First-principles data

With r²SCAN, we obtain for Ge_Si in monoclinic Ba3Ga2Si2 [#12] (1/10 substitution) a unit cell dimension a of 6.637 Å, a cell length b of 19.78 Å, a c of 4.272 Å, a mean dopant-site bond length (CN = 2) of 2.584 Å and a volumetric strain based on volume per atom of 0.194 %.

Calculations on a (0001) film of Sc2Ni6Si (about 11 Å thick (on the ordered crystal's own axes)) with PBEsol yield a unit cell dimension a of 4.985 Å, an avg. NN distance r_NN of 2.339 Å and a thickness d from the bottommost to the topmost atom of 8.615 Å.

Calculations on tetragonal Y2CoZn [#123] with PBEsol yield a unit cell dimension a of 3.371 Å, a c of 7.010 Å, a crystal density of 6.298 g/cm³, an avg. NN distance r_NN of 2.919 Å and a minimum interatomic distance of 2.877 Å.

With r²SCAN, we obtain for triclinic Li6Nb2O7 [#2] a unit cell dimension a of 5.157 Å, a cell length b of 5.253 Å and a c of 5.935 Å.